The reaction O-Al(OMe)2* + H2O → O-Al(OH)(OMe)* + MeOH (co-reactant's ligand exchange; following O-H* + Al(OMe)3 → O-Al(OMe)2* + MeOH; the grafted Al is bonded to one O and one OH of the surface) on α-cristobalite SiO₂(101) at a hydroxyl coverage of 4.9 nm⁻² (one OH per silanol Si) (1.63 nm² surface cell) was studied in transition-state theory on HSE06-D3(BJ)//r²SCAN+rVV10 with a ωB97M-V cluster correction (remark: r2SCAN+rVV10 missed its lab check on barriers; the products lie above the transition state), where its common logarithm of the reaction rate in s⁻¹ per open site under 1 Torr of reactant gas at 400 °C equals 4.9, its base-10 logarithm of the forward reaction rate constant (s⁻¹) from the adsorbed complex at 100 °C equals 7.2, its base-10 logarithm of the forward reaction rate constant (s⁻¹) from the adsorbed complex at 200 °C equals 8.2, its base-10 logarithm of the forward reaction rate constant (s⁻¹) from the adsorbed complex at 300 °C equals 8.8 and its base-10 logarithm of the forward reaction rate constant (s⁻¹) from the adsorbed complex at 400 °C equals 9.2.

Within transition-state theory on HSE06-D3(BJ)//r²SCAN+rVV10, the etch step (*Ge)GeH(OH)2 + HF(g) → *GeH + GeHF(OH)2(g) (HF breaking the last Ge-Ge back bond) on (111) surface of germanium with every outermost atom terminated by a single hydrogen atom (1.25 nm² supercell) (remark: r2SCAN+rVV10 missed its lab check on barriers) is found to have a log10 of the elementary-step rate per free surface site in s⁻¹ from the gas at p = 1 Torr and T = 25 °C of -22.1, a log10 of the elementary-step rate per free surface site in s⁻¹ from the gas at p = 1 Torr and T = 250 °C of -11.5, a log10 of the elementary-step rate per free surface site in s⁻¹ from the gas at p = 1 Torr and T = 600 °C of -5.8, a log10 k (k in s⁻¹, reaction from the adsorbed state, 25 °C) of -19.3, a log10 k (k in s⁻¹, reaction from the adsorbed state, 250 °C) of -5.5 and a log10 k (k in s⁻¹, reaction from the adsorbed state, 600 °C) of 1.9.